Calculated properties

compound  symmetry  system  method  remark  result
cubic Y₂O₃  -  complex formed by a N dopant on an O site and a N dopant on an O site, charge +1, spin 1/2, about C2 symmetry, nucleus: O with 4 Y at 2.23 to 2.34 Å, 4.63 Å from the atom with the most spin, mean of 4 alike  r2SCAN on HSE06 geometries  -  ¹⁷O CQ -0.92 MHz; net spin within the atom's Voronoi cell 0.005 electrons
zircon (ZrSiO₄)  -  complex formed by an O-site vacancy and the H interstitial, charge -2, spin 1/2, about C1 symmetry, nucleus: O with 1 Si at 1.72 Å and 2 Zr at 2.11 to 2.23 Å, 3.81 Å from the atom with the most spin  DFT-HSE06  the sign means little, as η is near 1  ¹⁷O CQ -2.73 MHz; asymmetry parameter of the electric-field-gradient (EFG) tensor 0.97
zircon-type HfSiO₄  -  complex formed by a F dopant on an O site and an O-site vacancy, charge -2, spin 1/2, about Cs symmetry, nucleus: O with 1 Si at 1.75 Å and 2 Hf at 2.08 to 2.20 Å, 3.91 Å from the atom with the most spin, mean of 2 alike  DD-PBE0 on HSE06 geometries  the sign means little, as η is near 1  ¹⁷O CQ -3.05 MHz
monoclinic HfO2  P21/c  Ta on Hf's site next to interstitial N, charge +1, spin 1/2, about C1 symmetry, nucleus: O with 3 Hf at 2.05 to 2.08 Å, 3.16 Å from the atom with the most spin  r2SCAN on HSE06 geometries  this charge is never the stable one  ¹⁷O CQ -1.06 MHz; net spin within the atom's Voronoi cell 0.041 electrons
Ga1 In1 O4 Zn1  P2/m, #10  complex formed by a Zn-on-Ga antisite and an O-site vacancy, Ga and Zn ordered in rows, charge 0, spin 1/2, on the O site with 2 Ga and 2 Zn at a mean 1.99 Å, about Cs symmetry, nucleus: O with 2 Ga at 1.87 to 1.95 Å and 2 Zn at 2.05 to 2.21 Å, 2.21 Å from the atom with the most spin, mean of 2 alike  DFT-HSE06  this charge is never the stable one; the sign means little, as η is near 1  ¹⁷O CQ 3.31 MHz; asymmetry parameter of the electric-field-gradient (EFG) tensor 0.99
rutile SnO2  P42/mnm  Rh on Sn's site, charge +1, spin 1, about D2h symmetry, nucleus: O with 1 Rh at 1.96 Å and 2 Sn at 2.10 to 2.13 Å, 1.96 Å from the atom with the most spin, mean of 4 alike  DFT-HSE06  the sign means little, as η is near 1  ¹⁷O CQ 5.38 MHz; asymmetry parameter of the electric-field-gradient (EFG) tensor 0.91
β-Ga₂O₃  -  S dopant on an O site, charge +1, spin 1/2, on the O site with 3 Ga at a mean 1.91 Å, about C1 symmetry, nucleus: O with 4 Ga at 1.89 to 2.12 Å, 2.92 Å from the atom with the most spin  r2SCAN on HSE06 geometries  this charge is never the stable one  ¹⁷O CQ -2.04 MHz; net spin within the atom's Voronoi cell 0.029 electrons
Hf1 O4 Zr1  Pc, #7  complex formed by a C dopant on an O site and a Ta dopant on a Hf site, polar orthorhombic phase, Hf and Zr in alternate (001) planes, charge 0, spin 1/2, on the O site with 2 Hf and 1 Zr at a mean 2.11 Å, about C1 symmetry, nucleus: O with 2 Zr at 2.03 to 2.15 Å and 1 Hf at 2.12 Å, 2.91 Å from the atom with the most spin  r2SCAN on HSE06 geometries  this charge is never the stable one  ¹⁷O CQ 1.46 MHz; net spin within the atom's Voronoi cell 0.020 electrons